Crystal & Case & Method & Remark & O 1s BE (vs. E_vac of the adsorbate-free surface, one-point calibration to experiment) [eV] & O 1s CLS relative to the substrate component [eV] \\
\hline
α-cristobalite SiO2(101) surface with 4.9 single silanol groups per nm² & surface O atom (bonded to H and Si, and to Al of the adsorbate; 0.1 Å below the adsorbate-free surface's top heavy atom) beside the adsorbed product of the step O-AlMe(OiPr)* + O3 → O-AlMe(OCMe2-OOOH)* (earlier: AlMe2(OiPr) monomer binds at O-H and loses Me as CH4), coverage 0.61 per nm² & PBEsol ΔSCF on r2SCAN+rVV10 geometries & its lab check passed, but had no case like this; the product may have lower forms & 539.79 & 1.85 \\